DFT results

[SOGGA] orthorhombic Ga₃AsN₂ (#36): mixing energy relative to GaN and GaAs in the P63mc structure = 149.1 meV/atom